Computed values

atomic H adsorbed on Al-terminated RuAl(100) precovered with 2.5 (EtCp) per nm² (A = 1.61 nm²) was studied in rev-vdW-DF2 (remark: the layer rearranges into a higher form than its reference, and a lower one may exist; the search may have missed a lower arrangement of the layer), where its Bader net charge Q_ads equals -0.42 e, its change in surface work function after adsorption equals 0.06 eV and its ω_max of the adsorbate (harmonic) equals 1821 cm-1.
Within transition-state theory on rev-vdW-DF2//r2SCAN+rVV10, the reaction O-AlEt2* + H2O → O-AlEt(OH)* + C2H6 (co-reactant's ligand exchange; following O-H* + AlEt3 → O-AlEt2* + C2H6; the grafted Al is bonded to two O of the surface) on monoclinic HfO2(001) bearing 7.6 bridging OH per nm² (hydroxylated) (simulation cell of area 1.06 nm²) (remark: r2SCAN+rVV10 missed its lab check on barriers; the barrier may be largely the molecule's release from another site) is found to have a log10 k for the surface reaction of the adsorbed reactant (k in s⁻¹, 400 °C) of 7.1.
Within PBEsol on rescaled r2SCAN geometries, Cl trapped at a vacancy of Ti in Ti5Si3 (space group P63/mcm) (the lowest of the inequivalent Ti sites) (remark: not checked against measurements; includes the vacancy's move to another kind of site; a site further from the vacancy may bind it more) is found to have a log₁₀(N_vac/N_host) for a trapped Cl fraction of 0.5 at T = 100 °C of -1.0, a log₁₀(N_vac/N_host) for a trapped Cl fraction of 0.5 at T = 400 °C of -1.2 and a log₁₀(N_vac/N_host) for a trapped Cl fraction of 0.5 at T = 800 °C of -1.3.
A loss peak (mostly the O-H stretch of OH bonded to two Al) in the infrared difference spectrum (after less before, reacting groups only, field normal to the surface, 20 cm-1 line width) of the step O-SiMe3* + TiCl4 → O-TiCl3* + SiMe3Cl (earlier: SiMe3(NMe2) binds at O-H and loses NMe2 as HNMe2) on hydroxylated α-Al2O3(0001), with 15.3 bridging OH per nm² (1.4 nm² cell) was studied in r2SCAN+rVV10 (remark: such values missed their lab check in r2SCAN+rVV10; the product may have lower forms), where its vibrational frequency in the harmonic approximation equals 3800 cm-1.
vacant O site near the boundary between SiO2 and GaN(1-100) (a-SiO2 side, 1.5 Å from interface 1, site with 2 Si nearest neighbors) was studied in HISS (remark: one site in one model; the defect moves or rebonds away from this site; the same calculation in HSE06 missed its lab check), where its thermodynamic charge-state transition energy (+2/0) from the valence band top of GaN equals 3.13 eV.
Within DFT-PBEsol, the band of the antisymmetric Ti-N stretch of N bonded to two C, Ir and Ti (mixed with the skeletal bend at N bonded to two C, Ir and Ti; one mode per cell) at the reacting site after the step Ti(NMe2)4 → Ti(NMe2)3* + NMe2* on bare Ir(111) surface (simulation cell of 1.0 nm²) (remark: such values missed their lab check in r2SCAN+rVV10; the product may have lower forms) is found to have a vibrational frequency in the harmonic approximation of 539 cm-1.
Within PBEsol on r2SCAN geometries, Pd_Nb in NbAl3 (space group I4/mmm) (rich limits from the elemental reference phases or the onset of spontaneous vacancy formation, neglecting secondary compound phases) (remark: not checked against measurements) is found to have a solution energy of Pd under Nb-rich conditions, relative to bulk Pd of 0.49 eV and a solution energy of Pd under Al-rich conditions, relative to bulk Pd of -1.21 eV.
One CO2 molecule in GeS2 in non-crystalline form (closest guest–host pair O···S at 2.82 Å, in one cell's bottleneck centred 2.53 Å from the nearest atom of the glass without the guest) was studied in transition-state theory on r2SCAN+rVV10 (remark: not checked against measurements; a learned potential made the glass; uncertain by an order of magnitude or more; a real film may be far more permeable), where its common logarithm of that cell's permeation coefficient in mol/(m s Pa) for a dilute gas at 200 °C equals -18.8 and its common logarithm of that cell's permeation coefficient in mol/(m s Pa) for a dilute gas at 400 °C equals -17.7.
wurtzite Zn0.67Mg0.33O doped with In (4.17% of cation sites), charge-compensated by cation vacancies (2.08% of cation sites) (zero external stress, random alloy modelled by one Zn29Mg16In2O48 SQS, no domain walls) was studied in DFT-PBEsol (remark: the same calculation in r2SCAN+rVV10 missed its lab check), where its 31 component of the piezoelectric strain tensor d equals -9.3 pm/V and its 15 component of the piezoelectric strain tensor d equals -10.7 pm/V.
the reaction Al(N(CH3)2)3* → Al(N(CH3)2)2* + N(CH3)2* on Al/Ni-terminated NiAl(110) precovered with 3.0 (EtCp) per nm² (1.64 nm² cell) was studied in optB88-vdW//rev-vdW-DF2 (remark: the same calculation in rev-vdW-DF2 missed its lab check on clean surfaces' barriers; it may split as it lands; the layer rearranges into a higher form than its reference, and a lower one may exist), where its intrinsic activation energy of the surface step, from the adsorbed reactant equals 2.27 eV.
Within TASK on r2SCAN geometries, CdTe:N (F-43m, N_N = 9.0×10²⁰ cm⁻³, 6.25% of Te sites) (periodic impurity array (q = 0), undoped r2SCAN+rVV10 latt. params., w/o SOC) (remark: the same calculation in HSE06 missed its lab check) is found to have an energy upshift ΔE of the fundamental absorption edge of -0.061 eV, a m*h,opt of 0.706 m₀ and an unscreened plasma frequency of 1.33 eV.
The reaction Ga-O-H* + SiH(NMe2)3 → Ga-O-SiH(NMe2)2* + HNMe2 (next cycle's ligand exchange; following O-H* + GaMe3 → O-GaMe2* + CH4 and then O-GaMe2* + H2O → O-GaMe(OH)* + CH4 and then O-GaMe(OH)* + H2O → O-Ga(OH)2* + CH4; the grafted Ga is bonded to one O and one OH of the surface) on α-cristobalite SiO2(101) slab with 4.9 single Si–OH groups per square nanometer of surface (simulation cell of area 1.63 nm²) was studied in RPBE//r2SCAN+rVV10 (remark: not checked against measurements; includes a rearrangement after desorption; the by-product is still bonded; the starting surface has a lower form), where its ΔE_des (gaseous product) equals -1.18 eV.
the homogeneous gas reaction in which CoH(PF3)3 oxidatively adds H2 to afford CoH3(PF3)3 was studied in transition-state theory with Eckart tunneling on ωB97M-V//ωB97X-D3(BJ) (remark: this method missed its lab check on rates; in ωB97M-V at 300 °C it's limited by collisions, so only an upper bound; overstated, as the saddle lies below the reactants; may be far slower at low pressure), where its log10(k∞/cm³ molecule⁻¹ s⁻¹) at 100 °C equals -8.8, its log10(k∞/cm³ molecule⁻¹ s⁻¹) at 200 °C equals -8.8, its log10(k∞/cm³ molecule⁻¹ s⁻¹) at 300 °C equals -8.7 and its log10(k∞/cm³ molecule⁻¹ s⁻¹) at 400 °C equals -8.7.
the Zr_Ta defect 1.2 Å beneath the Si-terminated (10-12) surface of TaSi2 was studied in rev-vdW-DF2 (remark: this method missed its lab check on pure metals), where its substitution energy E_sub (Zr on the Ta site, elemental solid reference states) equals -0.63 eV and its impurity segregation energy, E(this site) − E(same site type 4.2 Å deep) equals -0.50 eV.
The O_i–Si_Hf complex in ordered Hf0.5Zr0.5O2 (space group Pc) (polar orthorhombic phase, Hf and Zr in alternate (001) planes, charge +2, at a 4-fold site of O, C1 symmetry, local vibrational mode: the 2nd highest of 5) was studied in HSE06 at r2SCAN's lattice (remark: its lab check passed, but had no case like this), where its vibrational frequency in the harmonic approximation equals 934 cm-1.
The etch reaction NiO(s) + 2 HCl(g) + 2 PMe3(g) → NiCl2(PMe3)2(g) + H2O(g) of periodic bulk crystal of NiO (space group Fm-3m) was studied in r2SCAN+rVV10 (remark: another spin state is close in energy), where its energy change of the overall reaction per etched atom equals -2.27 eV.
TaC (space group Fm-3m) was studied in RPBE on rescaled r2SCAN geometries (remark: not checked against measurements), where its bulk ballistic conductance per unit area along [1-21] at 300 K equals 1.09 ×10¹⁵ S/m².
Within rev-vdW-DF2, the band of the wag of NH2 bonded to Si (one mode per cell) at the reacting site before the step N-H* + N-Hf(NH2)3* → (N)2Hf(NH2)2* + NH3 (earlier: HfCl4 binds at N-H and loses Cl as HCl, then NH3 replaces the grafted group's Cl with NH2, releasing HCl (three times)) on β-Si3N4(0001) with 6.0 NH2 and 6.0 NH per nm² (1.5 nm² cell) (remark: not checked against measurements; less sure, as it couples to atoms that were held) is found to have an IIR per cell (E ⊥ surface) of 4.5 km/mol.
Al(N(CH3)2)2(hfac) adsorbed on Al/Cu-terminated η2-CuAl(001) (axes b < c < a) (hfac: hexafluoroacetylacetonate) was studied in rev-vdW-DF2, where its d(Al_ads–Cu_surf), shortest equals 2.92 Å, its shortest adsorbate-surface Al-Al bond length equals 2.92 Å, its d(N_ads–Al_surf), shortest equals 1.97 Å, its d(O_ads–Al_surf), shortest equals 1.82 Å, its d(C_ads–Al_surf), shortest equals 2.20 Å and its max. Al-N bond length (adsorbate) equals 2.06 Å.
The band of the Ga-O stretch of O bonded to Ga and Mo (mixed with the symmetric Mo-O stretch of O bonded to Ga and Mo; the lower in wavenumber of 2 such; one mode per cell) at the reacting site after the step O-H* + O-MoO2Cl* → (O)2MoO2* + HCl (earlier: MoO2Cl2 binds at O-H and loses Cl as HCl) on a-InGaZnO4 terminated by OH at an areal density of 6.9 nm⁻² (simulation cell of 1.2 nm²) was studied in DFT-PBEsol (remark: not checked against measurements; one small patch, and a learned potential made the glass; the product may have lower forms), where its IIR per cell (E ⊥ surface) equals 4.9 km/mol.
Within DFT-r2SCAN, Co substituting for Rh at the (110) antiphase boundary in RhAl (space group Pm-3m) (R = 1/2[1-11], after in-plane sliding away from the ideal structure) is found to have a cobalt Bader net charge at the nearest site to the fault plane of -1.29 e, a dNN(Co), site closest to fault plane of 2.509 Å, a Bader charge on Co in the bulk-like region far from the fault of -1.30 e, a nearest-neighbor distance of Co far from the fault of 2.535 Å and a relaxation volume far from the fault of -2.6 Å3.
Cu on B's site in BN (space group F-43m) (charge 0, spin 1, about C2v symmetry, nucleus: Cu with 4 N at 1.79 to 1.82 Å, part of the defect and with the most spin) was studied in DD-PBE0 on HSE06 geometries (remark: transition-metal guests' couplings missed their lab check; much of the isotropic part may be the PAW potential's error; the orbital term is left out, and may be large), where its Fermi contact contribution to the ⁶³Cu hyperfine coupling equals -194 MHz.
The H_i–Sc_Al complex in wurtzite AlN (total magnetization (μB): 0 for q = +1, 1 for q = 0, metastable minimum for q = 0) was studied in HISS (remark: one charge is never the lowest (negative U); such values missed their lab check), where its relaxation energy in charge state +1, from the equilibrium geometry of charge state 0 equals 1.20 eV, its Huang–Rhys S of the final charge state +1 after a vertical transition at the geometry of charge state 0 equals 20, its effective vibrational energy ħΩ of the charge +1 state along the +1/0 configuration coordinate equals 54 meV, its relaxation energy in charge state 0, from the equilibrium geometry of charge state +1 equals 0.93 eV, its Huang–Rhys S of the final charge state 0 after a vertical transition at the geometry of charge state +1 equals 16 and its effective vibrational energy ħΩ of the charge 0 state along the +1/0 configuration coordinate equals 51 meV.
Within PBEsol on r2SCAN geometries, interstitial Cr in NbSi2 (space group P6222) (remark: not checked against measurements) is found to have a Cr defect formation energy (reference: elemental bulk Cr) of 2.81 eV.